DFT (r2SCAN) predicts that BiSc6Se5 (C2/m) has an interband part of Im ε(ω) at a photon energy of 0.5 eV of 55, an interband part of Im ε(ω) at a photon energy of 0.75 eV of 27, an interband part of Im ε(ω) at a photon energy of 1 eV of 11, an interband part of Im ε(ω) at a photon energy of 1.25 eV of 6.6, an interband part of Im ε(ω) at a photon energy of 1.5 eV of 5.1 and an interband part of Im ε(ω) at a photon energy of 2 eV of 4.1.
DFT (r2SCAN) predicts that Hf₃ZrBN₃ (Pm3̄m) has an interband part of Im ε(ω) at a photon energy of 3 eV of 5.7 and an interband part of Im ε(ω) at a photon energy of 5 eV of 7.5.
DFT (r2SCAN) predicts that Ag₅Al₇ (Amm2) has an interband part of Im ε(ω) at a photon energy of 0.5 eV of 158, an interband part of Im ε(ω) at a photon energy of 0.75 eV of 93, an interband part of Im ε(ω) at a photon energy of 1 eV of 69, an interband part of Im ε(ω) at a photon energy of 1.25 eV of 52, an interband part of Im ε(ω) at a photon energy of 1.5 eV of 34 and an interband part of Im ε(ω) at a photon energy of 2 eV of 23.
DFT (r2SCAN) predicts that Ba₂RhCu₃Sb₄ (P4̄m2) has an interband part of Im ε(ω) at a photon energy of 0.5 eV of 85, an interband part of Im ε(ω) at a photon energy of 0.75 eV of 45, an interband part of Im ε(ω) at a photon energy of 1 eV of 25, an interband part of Im ε(ω) at a photon energy of 1.25 eV of 14, an interband part of Im ε(ω) at a photon energy of 1.5 eV of 11 and an interband part of Im ε(ω) at a photon energy of 2 eV of 7.3.
DFT (r2SCAN) predicts that Hf₃Ni₂Ru (P4/mmm) has an interband part of Im ε(ω) at a photon energy of 0.5 eV of 70, an interband part of Im ε(ω) at a photon energy of 0.75 eV of 47, an interband part of Im ε(ω) at a photon energy of 1 eV of 24, an interband part of Im ε(ω) at a photon energy of 1.25 eV of 21, an interband part of Im ε(ω) at a photon energy of 1.5 eV of 19 and an interband part of Im ε(ω) at a photon energy of 2 eV of 14.
r²SCAN+rVV10 predicts that Sr2GaN (Pnma) has an interband part of Im ε(ω) at a photon energy of 0.5 eV of 46, an interband part of Im ε(ω) at a photon energy of 0.75 eV of 29, an interband part of Im ε(ω) at a photon energy of 1 eV of 14, an interband part of Im ε(ω) at a photon energy of 1.25 eV of 8.9, an interband part of Im ε(ω) at a photon energy of 1.5 eV of 4.1 and an interband part of Im ε(ω) at a photon energy of 2 eV of 3.4.
DFT (r2SCAN) gives ScPdAuGa (F4̄3m) an interband part of Im ε(ω) at a photon energy of 0.5 eV of 87, an interband part of Im ε(ω) at a photon energy of 0.75 eV of 36, an interband part of Im ε(ω) at a photon energy of 1 eV of 24, an interband part of Im ε(ω) at a photon energy of 1.25 eV of 32, an interband part of Im ε(ω) at a photon energy of 1.5 eV of 18 and an interband part of Im ε(ω) at a photon energy of 2 eV of 8.0.
DFT (r2SCAN) predicts that Sc₆Co₂Si (Immm) has an interband part of Im ε(ω) at a photon energy of 0.5 eV of 51, an interband part of Im ε(ω) at a photon energy of 0.75 eV of 49, an interband part of Im ε(ω) at a photon energy of 1 eV of 37, an interband part of Im ε(ω) at a photon energy of 1.25 eV of 30, an interband part of Im ε(ω) at a photon energy of 1.5 eV of 27 and an interband part of Im ε(ω) at a photon energy of 2 eV of 22.
DFT (r2SCAN) gives Ba₃Rh₇B₂ (R3̄m) an interband part of Im ε(ω) at a photon energy of 0.5 eV of 79, an interband part of Im ε(ω) at a photon energy of 0.75 eV of 54, an interband part of Im ε(ω) at a photon energy of 1 eV of 40, an interband part of Im ε(ω) at a photon energy of 1.25 eV of 31, an interband part of Im ε(ω) at a photon energy of 1.5 eV of 21 and an interband part of Im ε(ω) at a photon energy of 2 eV of 16.
DFT (r2SCAN) predicts that LaCuAu (P6̄m2) has an interband part of Im ε(ω) at a photon energy of 0.5 eV of 58, an interband part of Im ε(ω) at a photon energy of 0.75 eV of 52, an interband part of Im ε(ω) at a photon energy of 1 eV of 44, an interband part of Im ε(ω) at a photon energy of 1.25 eV of 39, an interband part of Im ε(ω) at a photon energy of 1.5 eV of 19 and an interband part of Im ε(ω) at a photon energy of 2 eV of 6.1.
DFT (r2SCAN) gives Hf5TiIn4 (P4/mmm) an interband part of Im ε(ω) at a photon energy of 3 eV of 15 and an interband part of Im ε(ω) at a photon energy of 5 eV of 11.
DFT (r2SCAN) predicts that La₃Ag₇Si₄ (C2/m) has an interband part of Im ε(ω) at a photon energy of 3 eV of 12 and an interband part of Im ε(ω) at a photon energy of 5 eV of 7.4.
DFT (r2SCAN) predicts that La₃Pd₄Si₂ (C2/m) has an interband part of Im ε(ω) at a photon energy of 0.5 eV of 70, an interband part of Im ε(ω) at a photon energy of 0.75 eV of 46, an interband part of Im ε(ω) at a photon energy of 1 eV of 32, an interband part of Im ε(ω) at a photon energy of 1.25 eV of 26, an interband part of Im ε(ω) at a photon energy of 1.5 eV of 23 and an interband part of Im ε(ω) at a photon energy of 2 eV of 12.
DFT (r2SCAN) gives Ho₄Rh₇Ge₆ (Im3̄m) an interband part of Im ε(ω) at a photon energy of 3 eV of 17 and an interband part of Im ε(ω) at a photon energy of 5 eV of 9.1.
DFT (r2SCAN) gives La₄YSc₃Se₈ (R3̄m) an interband part of Im ε(ω) at a photon energy of 0.5 eV of 38, an interband part of Im ε(ω) at a photon energy of 0.75 eV of 7.7, an interband part of Im ε(ω) at a photon energy of 1 eV of 3.7, an interband part of Im ε(ω) at a photon energy of 1.25 eV of 2.8, an interband part of Im ε(ω) at a photon energy of 1.5 eV of 2.5 and an interband part of Im ε(ω) at a photon energy of 2 eV of 2.5.
DFT (r2SCAN) gives Y2NiPt (Pmc21) an interband part of Im ε(ω) at a photon energy of 3 eV of 11 and an interband part of Im ε(ω) at a photon energy of 5 eV of 7.1.
r²SCAN+rVV10 gives AgCd₂GaSe₂S₂ (Pm) an interband part of Im ε(ω) at a photon energy of 0.5 eV of 1.5, an interband part of Im ε(ω) at a photon energy of 0.75 eV of 1.5, an interband part of Im ε(ω) at a photon energy of 1 eV of 1.3, an interband part of Im ε(ω) at a photon energy of 1.25 eV of 1.3, an interband part of Im ε(ω) at a photon energy of 1.5 eV of 1.3 and an interband part of Im ε(ω) at a photon energy of 2 eV of 1.6.
DFT (r2SCAN) predicts that Rh4Ir5 (Immm) has an interband part of Im ε(ω) at a photon energy of 3 eV of 16 and an interband part of Im ε(ω) at a photon energy of 5 eV of 4.3.
DFT (r2SCAN) predicts that LaNiCuGe₂ (P4/nmm) has an interband part of Im ε(ω) at a photon energy of 3 eV of 12 and an interband part of Im ε(ω) at a photon energy of 5 eV of 8.7.
DFT (r2SCAN) gives Y3Rh2PdSn3 (P-62m) an interband part of Im ε(ω) at a photon energy of 3 eV of 17 and an interband part of Im ε(ω) at a photon energy of 5 eV of 8.0.
DFT (r2SCAN) gives beta-BaZn₂As₂ an interband part of Im ε(ω) at a photon energy of 3 eV of 14 and an interband part of Im ε(ω) at a photon energy of 5 eV of 12.
DFT (r2SCAN) gives Sc₂AuGa (P4/mmm) an interband part of Im ε(ω) at a photon energy of 0.5 eV of 19, an interband part of Im ε(ω) at a photon energy of 0.75 eV of 17, an interband part of Im ε(ω) at a photon energy of 1 eV of 24, an interband part of Im ε(ω) at a photon energy of 1.25 eV of 19, an interband part of Im ε(ω) at a photon energy of 1.5 eV of 15 and an interband part of Im ε(ω) at a photon energy of 2 eV of 13.
DFT (r2SCAN) gives MnCuAu₂ (P4/mmm) an interband part of Im ε(ω) at a photon energy of 3 eV of 9.9 and an interband part of Im ε(ω) at a photon energy of 5 eV of 4.6.
DFT (r2SCAN) gives TaPt4Be3 (P4/mmm) an interband part of Im ε(ω) at a photon energy of 3 eV of 14 and an interband part of Im ε(ω) at a photon energy of 5 eV of 8.5.
DFT (r2SCAN) gives BaPd₄B (P6/mmm) an interband part of Im ε(ω) at a photon energy of 0.5 eV of 74, an interband part of Im ε(ω) at a photon energy of 0.75 eV of 39, an interband part of Im ε(ω) at a photon energy of 1 eV of 20, an interband part of Im ε(ω) at a photon energy of 1.25 eV of 15, an interband part of Im ε(ω) at a photon energy of 1.5 eV of 21 and an interband part of Im ε(ω) at a photon energy of 2 eV of 14.
DFT (r2SCAN) gives TiNb₂Au (P4mm) an interband part of Im ε(ω) at a photon energy of 0.5 eV of 108, an interband part of Im ε(ω) at a photon energy of 0.75 eV of 68, an interband part of Im ε(ω) at a photon energy of 1 eV of 49, an interband part of Im ε(ω) at a photon energy of 1.25 eV of 36, an interband part of Im ε(ω) at a photon energy of 1.5 eV of 36 and an interband part of Im ε(ω) at a photon energy of 2 eV of 23.
DFT (r2SCAN) gives Sr2CuIn3 (Fmmm) an interband part of Im ε(ω) at a photon energy of 3 eV of 9.0 and an interband part of Im ε(ω) at a photon energy of 5 eV of 4.4.
DFT (r2SCAN) predicts that Sr₅Ga₄ (C2/m) has an interband part of Im ε(ω) at a photon energy of 3 eV of 7.6 and an interband part of Im ε(ω) at a photon energy of 5 eV of 4.7.
DFT (r2SCAN) gives Ti2IrPt (P4/mmm) an interband part of Im ε(ω) at a photon energy of 3 eV of 20 and an interband part of Im ε(ω) at a photon energy of 5 eV of 12.
r²SCAN+rVV10 predicts that Ag₃Po₂Cl₂ (C2/m) has an interband part of Im ε(ω) at a photon energy of 3 eV of 4.3 and an interband part of Im ε(ω) at a photon energy of 5 eV of 6.1.
DFT (r2SCAN) predicts that Ca₂TiPt₄Ge₃ (P4̄m2) has an interband part of Im ε(ω) at a photon energy of 0.5 eV of 62, an interband part of Im ε(ω) at a photon energy of 0.75 eV of 30, an interband part of Im ε(ω) at a photon energy of 1 eV of 21, an interband part of Im ε(ω) at a photon energy of 1.25 eV of 20, an interband part of Im ε(ω) at a photon energy of 1.5 eV of 20 and an interband part of Im ε(ω) at a photon energy of 2 eV of 18.
DFT (r2SCAN) predicts that Ta₃NbW (C2/m) has an interband part of Im ε(ω) at a photon energy of 3 eV of 18 and an interband part of Im ε(ω) at a photon energy of 5 eV of 19.